Calculated properties

Hf2ZrTiO8 (No. 21), under biaxial strain of +3.6% in the (001) plane, other dimensions fixed
functional: PBEsol
average nearest-neighbor distance ⟨dNN⟩: 2.050 Å
distance from zirconium to the closest atom in its first coordination shell: 2.131 Å
d_max from Zr to its first coordination shell: 2.132 Å

PbZnS2 (No. 187), lattice parameters set to SnZnS2 values
functional: rev-vdW-DF2
average nearest-neighbor distance ⟨dNN⟩: 2.451 Å
average distance from the Pb site to its 3 nearest neighbors: 2.679 Å

Hf3Se5Te, isolated sheet, +1.2% in-plane biaxial strain
functional: PBE
average nearest-neighbor distance ⟨dNN⟩: 2.706 Å
vertical height h between the lowest and highest atoms: 3.417 Å
distance from hafnium to the closest atom in its first coordination shell: 2.674 Å
d_max from Hf to its first coordination shell: 2.920 Å

Mo3VSe8 (No. 25), [001]–[010] shear strain: +3%
functional: r²SCAN+D3(BJ)
average nearest-neighbor distance ⟨dNN⟩: 2.505 Å
distance from selenium to the closest atom in its first coordination shell: 2.469 Å
d_max from Se to its first coordination shell: 2.530 Å